Simulation summary

| Formula | Symmetry | System | Theory | E_ads(H2, molecular) (MLIP energies and geometries) [eV] |
|---|---|---|---|---|
| orthorhombic Rh2 Sb1 | Pnma | (100) surface | PET-MAD | -0.77 |